DFT results

gaseous Ir(acac)(cod), acac: acetylacetonato, cod: 1,5-cyclooctadiene by PBE0-D3(BJ) → dipole moment μ 1.96 D, HOMO eigenvalue -5.60 eV, calculated HOMO–LUMO gap 4.29 eV, ZPE 780.5 kJ mol⁻¹, entropy at 298 K and standard pressure 527 J/(mol K), harmonic vibrational frequency of the most intense IR band 1634 cm-1
Cp adsorbed on Al/Ni-terminated NiAl(110) precovered with 12.2 Al per nm², slab cell with a surface area of 1.64 nm² by rev-vdW-DF2 (remark: this method missed its lab check on clean surfaces; the clean surface's cell may differ in width) → coverage-induced change in adsorption energy from the clean surface (positive if weaker) -0.35 eV
the gas-phase reaction cyclo[CH(CH2CH3)CH2CH2CH2CH2CH2] → cyclo[CH(CH2CH3)CH2CH2CH2CHCH] + H2 by ωB97M(2)//PBE0-D3(BJ) (remark: not checked against measurements) → enthalpy change for the reaction at 298 K 125.2 kJ mol⁻¹
gaseous Pd(iPrCp)2 by ωB97M(2)//PBE0-D3(BJ) (remark: a ground state's spin is unsure) → E(singlet) − E(triplet) -13.9 kJ mol⁻¹
gaseous PdF4, name: palladium tetrafluoride by CCSD(T)//ωB97X-D3(BJ) (remark: not checked against measurements) → vertical ionization energy 13.67 eV, vertical electron affinity 5.84 eV, adiabatic EA 6.30 eV
gaseous SnI3, name: tin triiodide by binary-encounter-Bethe (BEB) theory on Hartree-Fock orbitals with an ωB97M-V threshold (remark: not checked against measurements) → Maxwellian-averaged ionization rate coefficient at an electron temperature of 2 eV 1e-15 m³/s, Maxwellian-averaged ionization rate coefficient at an electron temperature of 3 eV 7.5e-15 m³/s, Maxwellian-averaged ionization rate coefficient at an electron temperature of 5 eV 4.1e-14 m³/s, Maxwellian-averaged ionization rate coefficient at an electron temperature of 10 eV 1.8e-13 m³/s
Br-atom loss on electron ionization of gaseous PtBr2(CO)2 (products: PtBr(CO)2⁺ + Br + 2 e⁻) by ωB97M-V//ωB97X-D3(BJ) (remark: not checked against measurements) → minimum energy thermochemically required for the reaction at 0 K 11.11 eV
the gas-phase dissociative electron attachment e⁻ + WCl5(NEtMe) → WCl5⁻ + NEtMe by ωB97M-V//ωB97X-D3(BJ) (remark: not checked against measurements; far from the other functionals) → minimum energy thermochemically required for the reaction at 0 K -1.65 eV
(Mg, Zr)-codoped GaN in the rocksalt structure (12.5% and 12.5% of cation sites, respectively), zero external stress, random alloy modelled by one Ga36Mg6Zr6N48 SQS by r2SCAN+rVV10 → average Bader charge of Ga 1.72 e, average Bader charge of Zr 2.39 e, average Bader charge of Mg 1.72 e, average Bader charge of N -1.80 e
Zn segregated at the fcc Cu Σ5 (310)[001] symmetric tilt GB, substitutional at Cu site, 4.95 solute atoms/nm² by r2SCAN + Landauer transport (remark: this method missed its lab check on pure metals' clean boundaries; may not be converged) → change in specific resistance relative to the clean grain boundary -0.019 fΩ m², resistance-area product 0.134 fΩ m², mean reflection coefficient for electrons 13.3 %, Landauer G/A 0.9931 ×10¹⁵ S/m²
bare Ru(0001) versus methylated amorphous SiO2 (a model of SiOCH), with 2.8 Si-CH3 and 1.4 OH per nm², initial uptake of bis(cyclopentadienyl)ruthenium after the inhibitor 3-hexyne (100 Pa; a full layer wherever it stays), precursor at 10 Pa by transition-state theory on rev-vdW-DF2//r2SCAN+rVV10 (no better than guessing on published processes) (remark: this method missed its lab check on sticking probabilities; first steps on ideal surfaces, not a film's selectivity; one patch of a glass that a learned potential made; the slab may have a lower form; this approach missed its lab check on selectivity; uptake on Ru(0001) is rough; uptake on SiOCH may be too low) → log10[uptake rate on Ru(0001) / uptake rate on SiOCH] at 150 °C -10.1, log10[uptake rate on Ru(0001) / uptake rate on SiOCH] at 250 °C -9.1, log10[uptake rate on Ru(0001) / uptake rate on SiOCH] at 350 °C -8.2
scission of surface-bound CCHCHCHCCHC into surface-bound CCHCHCHC and CHC on Ir(111) by harmonic transition-state theory on r2SCAN+rVV10//rev-vdW-DF2 (remark: the same calculation in rev-vdW-DF2 missed its lab check on barriers) → log₁₀ of the forward rate constant kf (s⁻¹) at 200 °C -3.3, log₁₀ of the forward rate constant kf (s⁻¹) at 300 °C -0.1, log₁₀ of the forward rate constant kf (s⁻¹) at 400 °C 2.1, log10 of the reverse rate constant in s⁻¹ at 300 °C, per site at unit coverages 0.3
Si(111):H with one H per top Si, etch step (*Si)3SiH + H2O(g) + NH3(g) → (*Si)3Si(OH) + H2(g) + NH3(g) (H2O replacing H, with NH3 as the proton's relay), 1.15 nm² slab cell by RPBE//r2SCAN+rVV10 (remark: not checked against measurements) → combined adsorption energy of the two reactant molecules before reaction (negative = exothermic) -0.02 eV, reaction energy from the separated reactants to the separated products -0.38 eV, E(adsorbed products) − E(separated reactants) -0.38 eV, E_des of both gaseous products 0.00 eV
amorphous In2O3, O atom (neighbours In at 2.04 Å (which has 4 O), In at 2.08 Å (6 O), In at 2.15 Å (5 O); 2.31 Å from the defect) at an O vacancy (charge 0; the missing O was bonded to 4 In; nearest metals In at 1.8 Å, In at 2.0 Å, In at 2.6 Å, In at 3.0 Å and In at 3.7 Å) by LAK on r2SCAN geometries (remark: such values missed their lab check; a learned potential made the glass; it may ionize in a larger cell) → electric quadrupole coupling constant C_Q of the O-17 nucleus 3.43 MHz, quadrupolar asymmetry parameter ηQ 0.57
Mn-for-W substitution at the CSL interface of tetragonal WSi2(110) and TiN(111) (Ti-terminated), 0.71 nm² of interface per solute atom, surface cell ratio 4:9, relative rotation 0.2°, residual TiN strain 1.2% / 0.4% by RPBE (remark: not checked against measurements; an idealized interface, with no sites tried inside the TiN) → E_seg at the most stable segregation site, relative to a substitutional site in bulk WSi2 (negative if bound) -0.72 eV
the gas-phase reaction HfCp2Cl2 + cyclo[NHSiH2NHSiH2] → Hf(cyclo[NSiH2NHSiH2])CpCl2 + CpH, second reactant: a molecular model of a silazane ring of two Si; surface modeled: silicon nitride by ωB97X-D3(BJ) → length of the reacting Hf–C bond in the first reactant 2.48 Å, Mayer bond order of the reacting Hf-C bond in the first reactant 1.80, Hirshfeld charge of Hf in the first reactant 0.51 e
two-atom system of uncharged Zr and Nb in free space, lowest-lying state found, measured from the free-atom dissociation limit by scalar-relativistic r2SCAN (remark: not checked against measurements) → pair interaction energy at an interatomic distance of 0.7 Å 804.8 eV, pair interaction energy at an interatomic distance of 0.8 Å 498.1 eV, pair interaction energy at an interatomic distance of 0.9 Å 308.0 eV
sapphire (Al2O3), missing aluminum atom, total magnetic moment 2 μB for q = +1 and 3 μB for q = 0, metastable configuration at q = +1 by DD-r2SCAN (remark: may be a broken-symmetry spin state; the spin is unsure; such values missed their lab check) → vertical transition energy for radiative electron capture, initial charge state +1 6.59 eV, vertical photoionization energy for electron emission from charge state 0 9.68 eV, photon energy of vertical emission on hole capture at charge 0, if radiative 0.47 eV, vertical optical transition energy for hole ionization at q = +1 3.56 eV
individual Ag atom on the (110) surface of Ta, non-reacted adsorption configuration by GGA-PBEsol (remark: the same calculation in r2SCAN+rVV10 missed its lab check) → energy released on adsorbing a free atom from vacuum (positive if exothermic) 3.35 eV
hydroxylated monoclinic ZrO2(-111), with 4.5 bridging OH per nm², reaction O-H* + Ru(tmm)(CO)3 → O-Ru(CO)3(tmm·H)* (Ru(tmm)(CO)3 = tricarbonyl(trimethylenemethane)ruthenium), 1.33 nm² cell by HSE06-D3(BJ)//r2SCAN+rVV10 (remark: not checked against measurements) → reaction energy to the adsorbed products, relative to the separated reactants -0.58 eV
amorphous 1:3:6 indium-gallium-zinc oxide, Ga atom (bonded to 4 O; 3.13 Å from the defect) at interstitial H (charge -1; as H on metal; nearest metals Ga at 1.6 Å, In at 2.4 Å, Zn at 2.9 Å, Ga at 2.9 Å and Ga at 3.0 Å) by r²SCAN (remark: such values missed their lab check; a learned potential made the glass; usually not the lowest form at this charge) → C_Q (e²qQ/h) of ⁷¹Ga 22.5 MHz, quadrupolar asymmetry parameter ηQ 0.47
an O vacancy near the interface of amorphous Al2O3 on amorphous In3GaZn2O8, 1.3 Å into the amorphous In3GaZn2O8 from interface 1 by r²SCAN (remark: one site in one model; shallow levels aren't counted; a nearby site is lower; a lower state of another sort isn't counted; a lower structure may be missing) → Fermi-level-independent charge state in the band gap of amorphous In3GaZn2O8 2 e
clean TiN(100) versus NH2/NH-terminated amorphous Si3N4 (4.3 and 4.3 nm⁻², respectively), initial uptake of bis(ethylcyclopentadienyl)ruthenium after the inhibitor acetic acid (100 Pa; a layer with a one-molecule gap in each cell wherever it stays), p_precursor = 10 Pa by transition-state theory on r2SCAN+rVV10 (no better than guessing on published processes) (remark: this method missed its lab check on sticking probabilities; first steps on ideal surfaces, not a film's selectivity; one patch of a glass that a learned potential made; the slab has a lower form; this approach missed its lab check on selectivity; uptake on Si3N4 is rough; uptake on TiN(100) is rough) → lg of the uptake rate on TiN(100) relative to that on Si3N4, at 250 °C 18.4, lg of the uptake rate on TiN(100) relative to that on Si3N4, at 350 °C 15.5
bare Co(0001), surface Co atom (bonded to 9 Co, and to 2 O of the adsorbate; 0.2 Å above the adsorbate-free surface's top heavy atom) beside reacted H2O2 (split into 2 × OH (on Co)), coverage 1.19 per nm² by RPBE ΔSCF on r2SCAN+rVV10 geometries (remark: its calibration, in a metal, may not carry over; other products may be lower; about the mean of a spin-split line) → Co 2p3/2 BE (vs. EF, one-point calibration to experiment) 778.13 eV